Calculated properties

1. Ta2Nb3C4 (space group C2/m): r²SCAN elastic stiffness C44 161 GPa, elastic stiffness C55 148 GPa, elastic stiffness C66 200 GPa, elastic stiffness C15 14.4 GPa, elastic stiffness C25 -4.3 GPa, elastic stiffness C35 49.4 GPa
2. half-Heusler TiIrSn: r²SCAN elastic stiffness C11 221 GPa, elastic stiffness C12 126 GPa, elastic stiffness C44 39.1 GPa
3. SrZnSn(PO₄)₂ (space group P1̄): r²SCAN elastic stiffness C45 -4.4 GPa, elastic stiffness C46 -3.0 GPa, elastic stiffness C56 8.7 GPa
4. C8H24Cu5N34 (space group P-1): r²SCAN+rVV10 elastic stiffness C44 3.9 GPa, elastic stiffness C55 9.1 GPa, elastic stiffness C66 7.2 GPa, elastic stiffness C14 0.5 GPa, elastic stiffness C15 2.7 GPa, elastic stiffness C16 -1.7 GPa
5. Y₂Pt₄In₃Si (space group P4̄m2): r²SCAN elastic stiffness C11 144 GPa, elastic stiffness C12 98.8 GPa, elastic stiffness C13 120 GPa, elastic stiffness C33 156 GPa, elastic stiffness C44 30.7 GPa, elastic stiffness C66 46.5 GPa
6. C₆H₅N₂Cl (space group P1̄): r²SCAN+rVV10 elastic stiffness C11 22.2 GPa, elastic stiffness C12 11.2 GPa, elastic stiffness C13 12.8 GPa, elastic stiffness C22 16.8 GPa, elastic stiffness C23 11.6 GPa, elastic stiffness C33 25.8 GPa
7. CaCrTi(PO₄)₃ (space group R3c): r²SCAN+U elastic stiffness C11 230 GPa, elastic stiffness C12 98.6 GPa, elastic stiffness C13 96.7 GPa, elastic stiffness C33 218 GPa, elastic stiffness C44 69.7 GPa, elastic stiffness C14 -6.8 GPa
8. BaRh₃Ge₂ (space group P6/mmm): r²SCAN elastic stiffness C11 212 GPa, elastic stiffness C12 64.6 GPa, elastic stiffness C13 108 GPa, elastic stiffness C33 262 GPa, elastic stiffness C44 74.8 GPa
9. ZnAl2Te2Se2 (space group P1): r²SCAN+rVV10 elastic stiffness C44 36.0 GPa, elastic stiffness C55 35.3 GPa, elastic stiffness C66 33.4 GPa, elastic stiffness C14 0.2 GPa, elastic stiffness C15 -1.0 GPa, elastic stiffness C16 -0.5 GPa
10. TaO(PO₄) (space group Cc): r²SCAN elastic stiffness C44 31.8 GPa, elastic stiffness C55 120 GPa, elastic stiffness C66 66.1 GPa, elastic stiffness C15 -75.0 GPa, elastic stiffness C25 -1.3 GPa, elastic stiffness C35 12.1 GPa
11. PdTi5S10 (space group P-1): r²SCAN elastic stiffness C45 -1.5 GPa, elastic stiffness C46 -2.0 GPa, elastic stiffness C56 18.1 GPa
12. LiGdO2 (space group Pnma): r²SCAN elastic stiffness C11 213 GPa, elastic stiffness C12 71.1 GPa, elastic stiffness C13 92.2 GPa, elastic stiffness C22 220 GPa, elastic stiffness C23 65.0 GPa, elastic stiffness C33 186 GPa
13. La₂CoNi₃Si₄ (space group P4̄m2): r²SCAN elastic stiffness C11 237 GPa, elastic stiffness C12 67.9 GPa, elastic stiffness C13 85.5 GPa, elastic stiffness C33 160 GPa, elastic stiffness C44 88.6 GPa, elastic stiffness C66 67.0 GPa
14. YPtAuZn (space group R3m): r²SCAN elastic stiffness C11 177 GPa, elastic stiffness C12 103 GPa, elastic stiffness C13 79.0 GPa, elastic stiffness C33 114 GPa, elastic stiffness C44 35.8 GPa, elastic stiffness C14 9.0 GPa
15. Pd₈InAl₂ (space group C2/m): r²SCAN elastic stiffness C46 9.3 GPa
16. Ni₂ZrSi (space group P6₃/mmc): r²SCAN elastic stiffness C11 333 GPa, elastic stiffness C12 144 GPa, elastic stiffness C13 112 GPa, elastic stiffness C33 290 GPa, elastic stiffness C44 94.2 GPa
17. NaLa(SO₄)₂ (space group P1̄): r²SCAN elastic stiffness C24 -7.6 GPa, elastic stiffness C25 5.6 GPa, elastic stiffness C26 4.4 GPa, elastic stiffness C34 -8.1 GPa, elastic stiffness C35 0.0 GPa, elastic stiffness C36 -4.6 GPa
18. Ca₂NiTeO₆ (space group P2₁/c): r²SCAN+U elastic stiffness C44 94.5 GPa, elastic stiffness C55 75.8 GPa, elastic stiffness C66 64.5 GPa, elastic stiffness C15 3.1 GPa, elastic stiffness C25 -3.4 GPa, elastic stiffness C35 7.9 GPa
19. SrInMoF6 (space group P-31c): r²SCAN+U elastic stiffness C11 71.8 GPa, elastic stiffness C12 48.0 GPa, elastic stiffness C13 22.4 GPa, elastic stiffness C33 14.4 GPa, elastic stiffness C44 10.0 GPa, elastic stiffness C15 3.1 GPa
20. YScAg4 (space group C2/m): r²SCAN elastic stiffness C11 150 GPa, elastic stiffness C12 70.6 GPa, elastic stiffness C13 65.6 GPa, elastic stiffness C22 109 GPa, elastic stiffness C23 77.5 GPa, elastic stiffness C33 117 GPa
21. Ba₂VSe₃F₂ (space group Pnma): r²SCAN elastic stiffness C44 21.3 GPa, elastic stiffness C55 19.0 GPa, elastic stiffness C66 26.3 GPa
22. La₂Au₃Zn₆ (space group P6̄2m): r²SCAN elastic stiffness C11 103 GPa, elastic stiffness C12 74.4 GPa, elastic stiffness C13 56.6 GPa, elastic stiffness C33 122 GPa, elastic stiffness C44 15.5 GPa
23. Sr2FeHfO6 (space group P4/mmm): r²SCAN+U elastic stiffness C11 326 GPa, elastic stiffness C12 88.8 GPa, elastic stiffness C13 86.6 GPa, elastic stiffness C33 327 GPa, elastic stiffness C44 92.9 GPa, elastic stiffness C66 92.5 GPa
24. W₂MoMn₃B₄ (space group Amm2): r²SCAN elastic stiffness C44 173 GPa, elastic stiffness C55 221 GPa, elastic stiffness C66 254 GPa